| Formula | Space group | Theory | Result |
|---|---|---|---|
| Sn₃In₈ | C2/m | r²SCAN | number of 5s electrons per indium atom in filled states 1.3; indium 5s band centre (filled states only, Fermi level at zero) -4.55 eV; number of 5p electrons per indium atom in filled states 1.7; indium 5p band centre (filled states only, Fermi level at zero) -3.78 eV; number of 5s electrons per tin atom in filled states 1.6; tin 5s band centre (filled states only, Fermi level at zero) -6.53 eV |
| TlVW2O8 | P-3m1 | r2SCAN+U | number of 5d electrons per tungsten atom in filled states 3.1; occupied W 5d band center relative to the valence band maximum -5.34 eV; number of 2p electrons per oxygen atom in filled states 4.8; occupied O 2p band center relative to the valence band maximum -3.92 eV |
| AgBaAsSe₃ | C2/m | r2SCAN+rVV10 | number of 4p electrons per arsenic atom in filled states 3.0; number of 4p electrons per selenium atom in filled states 4.8; occupied Se 4p band center relative to the valence band maximum -2.58 eV |
| AgNi₂Hf₂ | P4/mbm | r²SCAN | number of 5d electrons per hafnium atom in filled states 3.2; hafnium 5d band centre (filled states only, Fermi level at zero) -2.56 eV; number of 3d electrons per nickel atom in filled states 8.8; nickel 3d band centre (filled states only, Fermi level at zero) -2.38 eV; number of 4d electrons per silver atom in filled states 9.7; silver 4d band centre (filled states only, Fermi level at zero) -5.35 eV |
| Pd₃Rh₂La | Cmmm | r²SCAN | number of 5d electrons per lanthanum atom in filled states 1.9; lanthanum 5d band centre (filled states only, Fermi level at zero) -2.60 eV; number of 4f electrons per lanthanum atom in filled states 0.2; lanthanum 4f band centre (filled states only, Fermi level at zero) -2.00 eV; number of 4d electrons per rhodium atom in filled states 8.3; rhodium 4d band centre (filled states only, Fermi level at zero) -2.17 eV |
| ordered RuSb₀.₅As₁.₅ | Pm | r²SCAN | number of 4d electrons per ruthenium atom in filled states 7.4; occupied Ru 4d band center relative to the valence band maximum -2.40 eV; number of 5s electrons per antimony atom in filled states 1.6; occupied Sb 5s band center relative to the valence band maximum -9.34 eV; number of 5p electrons per antimony atom in filled states 3.1; occupied Sb 5p band center relative to the valence band maximum -3.40 eV |
| Cs2CaRuH6 | P-3m1 | r²SCAN | number of 5p electrons per cesium atom in filled states 6.0; occupied Cs 5p band center relative to the valence band maximum -9.11 eV; number of 4d electrons per ruthenium atom in filled states 7.7; occupied Ru 4d band center relative to the valence band maximum -1.02 eV; number of 1s electrons per hydrogen atom in filled states 1.4; occupied H 1s band center relative to the valence band maximum -2.98 eV |
| Ir₄Sr₂GeSb₃ | P4̄m2 | r²SCAN | number of 5d electrons per iridium atom in filled states 8.3; iridium 5d band centre (filled states only, Fermi level at zero) -2.89 eV; number of 4s electrons per germanium atom in filled states 1.5; germanium 4s band centre (filled states only, Fermi level at zero) -8.95 eV; number of 4p electrons per germanium atom in filled states 2.9; germanium 4p band centre (filled states only, Fermi level at zero) -3.60 eV |
| Ba3Ca2Mg2Au4 | P-3m1 | r²SCAN | number of 5p electrons per barium atom in filled states 6.0; barium 5p band centre (filled states only, Fermi level at zero) -14.25 eV; number of 5d electrons per gold atom in filled states 9.9; gold 5d band centre (filled states only, Fermi level at zero) -4.84 eV |
| YbCuPb | P63/mmc | r²SCAN | number of 6s electrons per lead atom in filled states 1.4; lead 6s band centre (filled states only, Fermi level at zero) -9.15 eV; number of 6p electrons per lead atom in filled states 3.1; lead 6p band centre (filled states only, Fermi level at zero) -2.38 eV |
| CuIr₄La₂P₃ | P4̄m2 | r²SCAN | number of 5d electrons per lanthanum atom in filled states 2.3; lanthanum 5d band centre (filled states only, Fermi level at zero) -3.42 eV; number of 4f electrons per lanthanum atom in filled states 0.2; lanthanum 4f band centre (filled states only, Fermi level at zero) -2.36 eV; number of 5d electrons per iridium atom in filled states 7.9; iridium 5d band centre (filled states only, Fermi level at zero) -3.53 eV |
| Ni₂₁Zr₈ | P1̄ | r²SCAN | number of 4d electrons per zirconium atom in filled states 3.2; zirconium 4d band centre (filled states only, Fermi level at zero) -2.79 eV; number of 3d electrons per nickel atom in filled states 8.8; nickel 3d band centre (filled states only, Fermi level at zero) -2.03 eV |
| PtRhLa₂ | Amm2 | r²SCAN | number of 5d electrons per lanthanum atom in filled states 2.1; lanthanum 5d band centre (filled states only, Fermi level at zero) -2.53 eV; number of 4f electrons per lanthanum atom in filled states 0.2; lanthanum 4f band centre (filled states only, Fermi level at zero) -2.19 eV; number of 4d electrons per rhodium atom in filled states 8.4; rhodium 4d band centre (filled states only, Fermi level at zero) -2.16 eV |
| In₅RhZr | P4/mmm | r²SCAN | number of 4d electrons per zirconium atom in filled states 3.3; zirconium 4d band centre (filled states only, Fermi level at zero) -2.30 eV; number of 4d electrons per rhodium atom in filled states 8.5; rhodium 4d band centre (filled states only, Fermi level at zero) -2.77 eV; number of 5s electrons per indium atom in filled states 1.0; indium 5s band centre (filled states only, Fermi level at zero) -6.35 eV |
| MoNb₁₂O₃₃ | P1 | r²SCAN | number of 4d electrons per niobium atom in filled states 2.5; occupied Nb 4d band center relative to the valence band maximum -3.65 eV; number of 4d electrons per molybdenum atom in filled states 3.4; occupied Mo 4d band center relative to the valence band maximum -4.09 eV; number of 2p electrons per oxygen atom in filled states 4.8; occupied O 2p band center relative to the valence band maximum -2.35 eV |
| As₂Se | P3̄m1 | r2SCAN+rVV10 | number of 4s electrons per arsenic atom in filled states 1.8; arsenic 4s band centre (filled states only, Fermi level at zero) -11.25 eV; number of 4p electrons per arsenic atom in filled states 3.0; arsenic 4p band centre (filled states only, Fermi level at zero) -4.58 eV; number of 4p electrons per selenium atom in filled states 4.3; selenium 4p band centre (filled states only, Fermi level at zero) -3.92 eV |